Computed values

LiNbO3-type magnesium titanate, Te-for-Mg substitution, 1 in 8
functional: PBEsol
substitutional energy: 7.65 eV

ScSeS in P$\bar{1}$
functional: SevenNet-0 (machine-learned potential)
bulk elastic modulus: 44 GPa

Ga$_{3}$Zn$_{4}$Ba$_{2}$Ge in C222, neutral Ge antisite on the Ga site (5-fold site), 30-atom cell
functional: r²SCAN
average outward displacement of the defect's nearest neighbors: -0.020 Å
maximum host-atom displacement Δr$_{max}$: 0.052 Å

CuNiBa$_{2}$ (11$\bar{2}$0) in R3m, 4.3 Å film
functional: r2SCAN+rVV10
electron work function: 2.51 eV

Bi$_{4}$Ca$_{4}$SrBa$_{3}$S$_{2}$ in Amm2
functional: r²SCAN
electron effective mass m*: 0.24 mₑ

Ir$_{5}$Ru$_{7}$ in P3m1, Co-for-Ru substitution (site 4 of 7), 14.3% Co
functional: PBEsol
DOS near E$_{F}$ (about ±0.4 eV): 0.942 states/eV per atom
spin polarisation near the Fermi level: 0.99 %
M$_{tot}$ per cell: 1.061 Bohr magnetons
highest spin moment of any atom: 1.108 Bohr magnetons

Rb3HCl2 in P-3m1, (11-20) surface, 9.0 Å film
functional: HSE12
electron affinity: 0.81 eV

CoRu$_{3}$Sc$_{4}$ (100) in I4/mmm, 8.9 Å film
functional: PBEsol
electron work function: 4.05 eV

BaAg2HfSe4 in I222, (010) surface, 11.4 Å film
functional: TASK
ionization potential (IP): 5.75 eV

triuranium octoxide (U$_{3}$O$_{8}$) in P$\bar{3}$1m
functional: PBEsol+U
remark: doubtful
DOS near E$_{F}$ (about ±0.4 eV): 0.532 states/eV per atom
spin polarisation near the Fermi level: 99.98 %

AlCoHf (10$\bar{1}$0) in P$\bar{6}$2m, 17.7 Å film
functional: HSE06
computed E$_{gap}$: 0.00 eV

monoclinic CuBa$_{2}$Si$_{2}$O$_{7}$
functional: r²SCAN
cell length a: 8.646 Å
unit cell dimension b: 10.43 Å
c-axis length: 8.472 Å

Pt$_{2}$SnSTe$_{3}$Se$_{2}$ in Cm
functional: MS1
DOS near E$_{F}$ (about ±0.4 eV): 0.215 states/eV per atom

PtCoMn$_{6}$ in P4/mmm, neutral Pt antisite on the Co site, 32-atom cell, from the pure elements
functional: r²SCAN
remark: doubtful: it includes the strain energy of another functional's geometry
defect formation energy: -6.07 eV

VTiN (11$\bar{2}$0) in P3m1, 8.7 Å film
functional: PBEsol
net magnetization: 0.11 μB per atom

Ga$_{4}$InP$_{2}$Sb$_{3}$ in R3m, neutral vacant Ga site (site 1 of 4), 30-atom cell, from the pure elements
functional: BLYP
remark: doubtful: it includes the strain energy of another functional's geometry
defect formation energy: 0.75 eV